Computed values

Compound  System  Theory  Remark  Result
diamond (carbon)  Si substitutional adjacent to a B substitutional (SiC–BC), q = +1, C3v  PBEsol at r2SCAN's lattice  -  average B–C bond length over 3 bonds to the defect B 1.528 Å
an N vacancy with added H near the interface of Al2O3 on GaN(0001)  4.1 Å into the GaN from interface 1, the Ga face, (0001), of GaN against Al2O3  HSE  one site in one model; a metastable level; the passivant doesn't stay bonded at the defect; this method missed its lab check  Fermi level position above the GaN VBM where the stable charge state changes between +2 and +1 2.40 eV
wurtzite gallium nitride  Li-on-Ga substitution adjacent to a Ge-on-Ga substitution (LiGa–GeGa), global-minimum configuration found for each charge state  DD-r2SCAN  not checked against measurements  lowest eigenvalue of the elastic dipole tensor in charge state 0 (positive for lattice expansion) -1.1 eV; P2 (q = 0), elastic dipole tensor eigenvalue with P1 ≤ P2 ≤ P3 (positive for expansion) 2.4 eV; highest principal component of the elastic dipole tensor, P_max (charge state 0, positive for expansion of the host) 2.5 eV
H2O adsorbed on Si-terminated IrSi(011) (axes b < a < c) precovered with 5.1 OH per nm²  surface cell area 1.57 nm²  r2SCAN+rVV10//rev-vdW-DF2  the same calculation in rev-vdW-DF2 missed its lab check on clean surfaces; it binds differently on the clean surface  E_ads − E_ads(clean surface), positive if weaker 0.13 eV